DFT results

GeMgO4Sn2 in Cm was studied in GW (G0W0 from PBE), where its computed energy gap equals 2.49 eV.
A sheet of SnSe2 (stannic selenide) was studied in DFT (LDA), where its E_vac − E_VBM equals 6.18 eV.
AlC3Hf2W2 in P-3m1 ((0001)-plane biaxial strain: +1.5%) was studied in DFT-r2SCAN, where its out-of-plane strain ε⊥ for the (0001) orientation equals -1.002 %.
PtS in P42/mmc was studied in DFT-PBEsol, where its formation enthalpy equals -0.47 eV/atom. In the lab, PtS (P42/mmc) shows a formation enthalpy of -82.4 kJ/mol, or -0.427 eV/atom (cooperite, 298.15 K).
Within DFT (LDA), BaSrPb2O6 in P4/mmm (remark: doubtful) is found to have a near-Fermi-level density of states (DOS, window half-width ≈ 0.2 eV) of 0.081 states/eV per atom.
Cs4F12PtRh in P-3m1 was studied in DFT-PBE, where its calculated density equals 4.812 g/cm³, its avg. NN distance rNN equals 2.234 angstrom, its unit-cell parameter a equals 6.330 angstrom, its c-axis lattice parameter equals 10.52 angstrom and its average distance from the Rh site to its 6 nearest neighbors equals 1.945 angstrom.
A sheet of MoTaTe4 was studied in DFT-PBE, where its near-Fermi-level density of states (DOS, window half-width ≈ 0.2 eV) equals 0.729 states/eV per atom and its average in-plane Young's modulus Y2D equals 60.63 N/m.
Within DFT-PBEsol, O8Si3Ti in P-6m2 (30% unlike-species pairs, P-6m2 ordering) is found to have a formation enthalpy of -2.86 eV/atom.